DFT results

H7 N1 S1 Si2 [Cc, No. 9]; B1WC; calculated smallest direct gap 4.049 eV
gamma-MgH2, uniaxial strain ∥ [010]: -0.8%; HSE; calculated smallest direct gap 4.802 eV; hole mass (harmonic mean over directions) 1.043 m_e; energy relative to the unstrained cell 0.182 meV/atom; uniaxial stress, positive in tension -0.622 GPa
InAl3P2SbAs [Cm]; r²SCAN; calculated smallest direct gap 1.278 eV
Li2 O1 [Pnma, No. 62], at a pressure of 12 GPa; DD-RSH-CAM; calculated smallest direct gap 10.83 eV
Cs1 In1 Mo2 O8 [P-3m1, No. 164], uniaxial strain ∥ [11-20]: +2.4%; GGA-PBEsol; calculated smallest direct gap 4.093 eV
Hf1 S3 Se3 Zr2 [Cm, No. 8], -0.8% isotropic strain within the (001) plane; HSE06+D3(BJ); calculated smallest direct gap 1.521 eV
C24H15F6O8PS8 [P-1, No. 2]; rVV10 (remark: doubtful: the gap is so narrow that the bands may be crossed or inverted); calculated smallest direct gap 0.076 eV
C1 N1 Na1 O1 [R3m, No. 160], at a pressure of 12 GPa; GGA-PBEsol; calculated smallest direct gap 4.758 eV
CaSnBr4 [C2/m]; HSE; calculated smallest direct gap 3.416 eV; hole mass (harmonic mean over directions) 0.717 m_e
Ga3Al3P4N2 [P3m1], -2.4% biaxial strain in the (11-20) plane; PBE0; calculated smallest direct gap 1.382 eV; energy relative to the unstrained cell 15.25 meV/atom; mean in-plane stress, positive in tension -6.012 GPa
Al1 Ga7 S8 [P3m1, No. 156], -1% isotropic strain within the (0001) plane; HSE06+D3; calculated smallest direct gap 3.148 eV; hole mass (harmonic mean over directions) 0.695 m_e; energy relative to the unstrained cell 2.233 meV/atom; mean in-plane stress, positive in tension -1.504 GPa
Br4 Li1 Y1 [P2/m, No. 10], uniaxial [010] strain of +2%, laterally clamped; LDA (VWN); calculated smallest direct gap 2.994 eV